First-principles data

PBEsol (partly with r2SCAN force constants) + T-matrix and Boltzmann transport run on magnesium monoxide, substitutional Hf on the Mg site (Hf_Mg), defects of charge +2 at 1 × 10²⁰ cm⁻³, no scattering by free electrons or holes (remark: the same calculation in r2SCAN missed its lab check on dopants that give free carriers; the defect's scattering is probably a little low) finished: mean defect scattering rate of 2 THz phonons = 6.2 ns⁻¹, mean defect scattering rate of 3 THz phonons = 94 ns⁻¹, mean defect scattering rate of 4 THz phonons = 440 ns⁻¹, mean defect scattering rate of 6 THz phonons = 99 ns⁻¹, mean defect scattering rate of 8 THz phonons = 99 ns⁻¹, mean defect scattering rate of 12 THz phonons = 200 ns⁻¹
PBEsol (partly with r2SCAN force constants) + T-matrix and Boltzmann transport run on indium monophosphide, substitutional Sb on the In site (Sb_In), neutral, defect concentration 1 × 10²⁰ cm⁻³ (remark: the same calculation in r2SCAN missed its lab check; from a small supercell, whose images affect the defect strongly; the force constants are rough) finished: mean defect scattering rate of 0.5 THz phonons = 1.0 ns⁻¹, mean defect scattering rate of 1 THz phonons = 58 ns⁻¹, mean defect scattering rate of 1.5 THz phonons = 120 ns⁻¹, mean defect scattering rate of 2 THz phonons = 41 ns⁻¹, mean defect scattering rate of 3 THz phonons = 4.0 ns⁻¹
PBEsol (partly with r2SCAN force constants) + T-matrix and Boltzmann transport run on beta-trisilicon tetranitride (space group P63/m), substitutional C on the Si site (C_Si), defect charge -2, C in a relaxed off-site position, scattering by free carriers excluded, 1e20 defects per cm³ (remark: the same calculation in r2SCAN missed its lab check on dopants that give free carriers; the defect's scattering is probably a little low; this method makes the pure crystal's conductivity far too high) finished: mean defect scattering rate of 2 THz phonons = 0.63 ns⁻¹, mean defect scattering rate of 3 THz phonons = 4.6 ns⁻¹, mean defect scattering rate of 4 THz phonons = 9.9 ns⁻¹, mean defect scattering rate of 6 THz phonons = 100 ns⁻¹, mean defect scattering rate of 8 THz phonons = 130 ns⁻¹, mean defect scattering rate of 12 THz phonons = 140 ns⁻¹
PBEsol (partly with r2SCAN force constants) + T-matrix and Boltzmann transport run on 3C-SiC (space group F-43m), interstitial Cu, charge +1, no free-carrier scattering, 1e20 defects/cm³ (remark: the same calculation in r2SCAN missed its lab check on dopants that give free carriers; the defect's scattering is probably a little low) finished: mean defect scattering rate of 2 THz phonons = 0.68 ns⁻¹, mean defect scattering rate of 3 THz phonons = 6.6 ns⁻¹, mean defect scattering rate of 4 THz phonons = 89 ns⁻¹, mean defect scattering rate of 6 THz phonons = 110 ns⁻¹, mean defect scattering rate of 8 THz phonons = 77 ns⁻¹, mean defect scattering rate of 12 THz phonons = 65 ns⁻¹
HSE06 (partly with r2SCAN force constants) + T-matrix and Boltzmann transport run on gallium mononitride, substitutional P on the N site (P_N), neutral, defect concentration 1 × 10²⁰ cm⁻³ (remark: the same calculation in r2SCAN missed its lab check) finished: mean defect scattering rate of 1 THz phonons = 0.025 ns⁻¹, mean defect scattering rate of 1.5 THz phonons = 0.14 ns⁻¹, mean defect scattering rate of 2 THz phonons = 0.55 ns⁻¹, mean defect scattering rate of 3 THz phonons = 5.9 ns⁻¹, mean defect scattering rate of 4 THz phonons = 66 ns⁻¹, mean defect scattering rate of 6 THz phonons = 42 ns⁻¹
r2SCAN + T-matrix and Boltzmann transport run on zinc monoxide, substitutional Al on the Zn site (Al_Zn), defects of charge +1 at 1 × 10²⁰ cm⁻³, no scattering by free electrons or holes (remark: this method missed its lab check on dopants that give free carriers; the defect's scattering is probably a little low) finished: mean defect scattering rate of 1.5 THz phonons = 1.3 ns⁻¹, mean defect scattering rate of 2 THz phonons = 3.6 ns⁻¹, mean defect scattering rate of 3 THz phonons = 21 ns⁻¹, mean defect scattering rate of 4 THz phonons = 40 ns⁻¹
PBEsol (partly with r2SCAN force constants) + T-matrix and Boltzmann transport run on zinc-blende AlAs (space group F-43m), Se on As's site, charge +1, no free-carrier scattering, 1e20 defects/cm³ (remark: the same calculation in r2SCAN missed its lab check on dopants that give free carriers; the defect's scattering is probably a little low; the change in the bonds probably reaches beyond the atoms calculated) finished: mean defect scattering rate of 0.5 THz phonons = 0.00075 ns⁻¹, mean defect scattering rate of 1 THz phonons = 0.015 ns⁻¹, mean defect scattering rate of 1.5 THz phonons = 0.11 ns⁻¹, mean defect scattering rate of 2 THz phonons = 0.87 ns⁻¹, mean defect scattering rate of 3 THz phonons = 5.5 ns⁻¹, mean defect scattering rate of 4 THz phonons = 3.5 ns⁻¹
r2SCAN + T-matrix and Boltzmann transport run on ZnInGaO4 (space group R3m), Sc on In's site, ordered model, neutral, 1e20 defects/cm³ (remark: this method missed its lab check; the real, disordered material conducts heat much less well) finished: mean defect scattering rate of 0.5 THz phonons = 0.0059 ns⁻¹, mean defect scattering rate of 1 THz phonons = 0.091 ns⁻¹, mean defect scattering rate of 1.5 THz phonons = 0.50 ns⁻¹, mean defect scattering rate of 2 THz phonons = 1.3 ns⁻¹, mean defect scattering rate of 3 THz phonons = 21 ns⁻¹, mean defect scattering rate of 4 THz phonons = 16 ns⁻¹
HSE06 (partly with r2SCAN force constants) + T-matrix and Boltzmann transport run on zinc monoselenide, substitutional Sn on the Zn site (Sn_Zn), defects of charge +2 at 1 × 10²⁰ cm⁻³, no scattering by free electrons or holes (remark: the same calculation in r2SCAN missed its lab check on dopants that give free carriers; the defect's scattering is probably a little low; the change in the bonds probably reaches beyond the atoms calculated) finished: mean defect scattering rate of 0.5 THz phonons = 0.039 ns⁻¹, mean defect scattering rate of 1 THz phonons = 0.81 ns⁻¹, mean defect scattering rate of 1.5 THz phonons = 8.4 ns⁻¹, mean defect scattering rate of 2 THz phonons = 62 ns⁻¹, mean defect scattering rate of 3 THz phonons = 32 ns⁻¹
HSE06 (partly with r2SCAN force constants) + T-matrix and Boltzmann transport run on cubic BAs (space group F-43m), F on As's site, charge +1, 1 unpaired electron, F relaxed off the site, no free-carrier scattering, 1e20 defects/cm³ (remark: the same calculation in r2SCAN missed its lab check on dopants that give free carriers; leaves out scattering by the defect's spin or reorientation; from a small supercell, whose images affect the defect strongly) finished: mean defect scattering rate of 1.5 THz phonons = 1.9 ns⁻¹, mean defect scattering rate of 2 THz phonons = 7.3 ns⁻¹, mean defect scattering rate of 3 THz phonons = 120 ns⁻¹, mean defect scattering rate of 4 THz phonons = 120 ns⁻¹, mean defect scattering rate of 6 THz phonons = 100 ns⁻¹, mean defect scattering rate of 8 THz phonons = 110 ns⁻¹
PBEsol (partly with r2SCAN force constants) + T-matrix and Boltzmann transport run on diamond (carbon), Y substitutional (Y_C), defects of charge -1 at 1 × 10²⁰ cm⁻³, no scattering by free electrons or holes (remark: the same calculation in r2SCAN missed its lab check on dopants that give free carriers; from a small supercell, whose images affect the defect strongly) finished: mean defect scattering rate of 4 THz phonons = 210 ns⁻¹, mean defect scattering rate of 6 THz phonons = 26 ns⁻¹, mean defect scattering rate of 8 THz phonons = 34 ns⁻¹, mean defect scattering rate of 12 THz phonons = 94 ns⁻¹, mean defect scattering rate of 16 THz phonons = 180 ns⁻¹, mean defect scattering rate of 24 THz phonons = 140 ns⁻¹
PBEsol (partly with r2SCAN force constants) + T-matrix and Boltzmann transport run on diamond cubic Si (space group Fd-3m), interstitial Al, charge +1, no free-carrier scattering, 1e20 defects/cm³ (remark: the same calculation in r2SCAN missed its lab check on dopants that give free carriers; from a small supercell, whose images affect the defect strongly) finished: mean defect scattering rate of 1 THz phonons = 0.063 ns⁻¹, mean defect scattering rate of 1.5 THz phonons = 0.40 ns⁻¹, mean defect scattering rate of 2 THz phonons = 1.9 ns⁻¹, mean defect scattering rate of 3 THz phonons = 66 ns⁻¹, mean defect scattering rate of 4 THz phonons = 63 ns⁻¹, mean defect scattering rate of 6 THz phonons = 53 ns⁻¹